Calculated properties

At the r2SCAN on r2SCAN+rVV10 geometries level, 2H-WS2:F (P63/mmc, [F] = 7.7×10²⁰ cm⁻³, 2.08% of S sites) (layered bulk, q = 0 dopants in a periodic supercell, cell fixed at the host r2SCAN+rVV10 lattice, dopant site m, spin-orbit coupling not included) (remark: not checked against measurements; another form is close in energy, and other methods may prefer it) shows a fluorine character of the conduction band edge of 0.8 % and a difference in conduction band edge energy between spin channels (minority minus majority) of -0.010 eV.